When Co6GaAl5 in Cmmm (+1% biaxial strain in the (001) plane) is calculated with PBEsol, the electronic DOS in a window of about ±0.4 eV centered on the Fermi energy is 0.524 states/eV per atom, the strain-induced change in total energy is 2.360 meV atom⁻¹ and the average in-plane normal stress (+ tensile, − compressive) is 3.170 GPa.

We ran r²SCAN+rVV10 on Sn6Ge5Si in P3m1 and found that its electronic DOS in a window of about ±0.4 eV centered on the Fermi energy is 0.156 states/eV per atom.

When Sr2La2CuAgO8 in Amm2 is calculated with r²SCAN, the electronic DOS in a window of about ±0.4 eV centered on the Fermi energy is 0.226 states/eV per atom.

We ran PBEsol on FePtP6 in C2/m and found that its electronic DOS in a window of about ±0.4 eV centered on the Fermi energy is 0.094 states/eV per atom.

When V10NbW in P2/m is calculated with r²SCAN+SOC, the electronic DOS in a window of about ±0.4 eV centered on the Fermi energy is 1.434 states/eV per atom.

When Nb3Mo2WC2N4 in Cm is calculated with r²SCAN, the electronic DOS in a window of about ±0.4 eV centered on the Fermi energy is 0.292 states/eV per atom.

We ran HSE06 on KHf3O2 in Immm and found that its electronic DOS in a window of about ±0.4 eV centered on the Fermi energy is 0.392 states/eV per atom.

When La18Ir3CoNi2 in P-1 is calculated with r²SCAN, the electronic DOS in a window of about ±0.4 eV centered on the Fermi energy is 1.175 states/eV per atom.

When ZrVFe3Co in R3m (lattice fixed to that of ZrNbFe3Co) is calculated with MS-PBEl, the electronic DOS in a window of about ±0.4 eV centered on the Fermi energy is 1.054 states/eV per atom, the spin polarization near the Fermi level is 9.06 % and the largest atomic spin magnetic moment is 1.812 μB.

When SrAuIn in Pnma (+2.25% isotropic strain within the (001) plane) is calculated with r²SCAN, the electronic DOS in a window of about ±0.4 eV centered on the Fermi energy is 0.484 states/eV per atom, the strain-induced change in total energy is 4.287 meV atom⁻¹ and the average in-plane normal stress (+ tensile, − compressive) is 1.120 GPa.

When TaNbMn in Imma (magnetic ordering: ferromagnetic) is calculated with WC, the electronic DOS in a window of about ±0.4 eV centered on the Fermi energy is 0.959 states/eV per atom, the spin polarization near the Fermi level is 14.80 % and the largest atomic spin magnetic moment is 0.896 μB.

When Zn6CTeCl6 in P4/mmm is calculated with PBEsol, the electronic DOS in a window of about ±0.4 eV centered on the Fermi energy is 0.191 states/eV per atom.

When Zr8Pt4Zn3Hg in Immm (+3% isotropic strain within the (001) plane) is calculated with r²SCAN, the electronic DOS in a window of about ±0.4 eV centered on the Fermi energy is 0.787 states/eV per atom, the strain-induced change in total energy is 17.17 meV atom⁻¹ and the average in-plane normal stress (+ tensile, − compressive) is 5.440 GPa.

When CdO in Fm-3m is calculated with vdW-DF2, the electronic DOS in a window of about ±0.4 eV centered on the Fermi energy is 0.408 states/eV per atom, the G_VRH is 42.58 GPa, the Hill Young's modulus EH is 113.4 GPa, the ν (Hill average) is 0.331, the isotropic aggregate VP is 4.798 km/s and the aggregate shear-wave velocity VS is 2.410 km/s.

We ran PBEsol on Zr2PtNiSi4 in Pm and found that its electronic DOS in a window of about ±0.4 eV centered on the Fermi energy is 0.496 states/eV per atom.

We ran v2-sregTM on C10H8Cl2AgI2N2 in P-1 and found that its electronic DOS in a window of about ±0.4 eV centered on the Fermi energy is 0.110 states/eV per atom.

We ran HSE06 on WPt2Cd in P4/mmm and found that its electronic DOS in a window of about ±0.4 eV centered on the Fermi energy is 0.390 states/eV per atom.

When Pt5Cu7 in Cmmm is calculated with HSE06, the electronic DOS in a window of about ±0.4 eV centered on the Fermi energy is 0.444 states/eV per atom.

We ran PBEsol on ZrTi6Sn4 in R-3m (-2% biaxial strain in the (0001) plane) and found that its electronic DOS in a window of about ±0.4 eV centered on the Fermi energy is 0.989 states/eV per atom, its strain-induced change in total energy is 13.10 meV atom⁻¹ and its average in-plane normal stress (+ tensile, − compressive) is -5.650 GPa.

We ran r²SCAN+D3(BJ) on HfSn3S5Te3 in P3m1 and found that its electronic DOS in a window of about ±0.4 eV centered on the Fermi energy is 0.208 states/eV per atom.

When Pt5NiP in P4/mmm is calculated with SOGGA11, the electronic DOS in a window of about ±0.4 eV centered on the Fermi energy is 1.055 states/eV per atom and the largest atomic spin magnetic moment is 0.892 μB.

We ran r²SCAN on ZrMoSi in Pnma (+2% biaxial strain parallel to (100), zero out-of-plane strain) and found that its electronic DOS in a window of about ±0.4 eV centered on the Fermi energy is 0.456 states/eV per atom, its strain-induced change in total energy is 16.75 meV atom⁻¹ and its average in-plane normal stress (+ tensile, − compressive) is 7.756 GPa.

When ZrTiCo2 in P42/mmc is calculated with PBEsol, the electronic DOS in a window of about ±0.4 eV centered on the Fermi energy is 1.162 states/eV per atom, the spin polarization near the Fermi level is 0.82 %, the largest atomic spin magnetic moment is 0.459 μB and the energy relative to the ordered Fm-3m structure is -4.923 meV atom⁻¹.

We ran PBEsol on Ag2NiGeSe4 in I-4 (magnetic moments reversed on every other (001) plane) and found that its electronic DOS in a window of about ±0.4 eV centered on the Fermi energy is 0.611 states/eV per atom, its largest atomic spin magnetic moment is 0.374 μB and its ΔE relative to the ferromagnetic (FM) start is -0.34 meV per Ni atom.